{"compound": "PtAl2", "space_group": "Fm-3m", "system": "dissolved Mn, rich limits set by the pure elements or spontaneous vacancies, ignoring other compounds", "method": "PBEsol on r2SCAN geometries", "remark": "the same calculation in r2SCAN missed its lab check", "equilibrium activation energy of diffusion by Al vacancies, from its most stable site (Pt-rich) [eV]": 2.13, "equilibrium activation energy of diffusion by Al vacancies, from its most stable site (Al-rich) [eV]": 4.26}
{"compound": "NbAl3 (niobium trialuminide)", "space_group": "I4/mmm", "system": "Sn impurity, Δμ_i ≤ 0 and vacancy E_f ≥ 0 as the only bounds on the rich limits, no limits from other compounds", "method": "RPBE on r2SCAN geometries", "remark": "the same calculation in r2SCAN missed its lab check", "equilibrium activation energy of diffusion by Al vacancies, from its most stable site (Nb-rich) [eV]": 2.06, "equilibrium activation energy of diffusion by Al vacancies, from its most stable site (Al-rich) [eV]": 2.61}
{"compound": "AuAl2 (purple plague)", "space_group": "Fm-3m", "system": "Os impurity, Δμ_i ≤ 0 and vacancy E_f ≥ 0 as the only bounds on the rich limits, no limits from other compounds", "method": "PBEsol on r2SCAN geometries", "remark": "the same calculation in r2SCAN missed its lab check", "equilibrium activation energy of diffusion by Al vacancies, from its most stable site (Au-rich) [eV]": 3.68, "equilibrium activation energy of diffusion by Al vacancies, from its most stable site (Al-rich) [eV]": 6.39}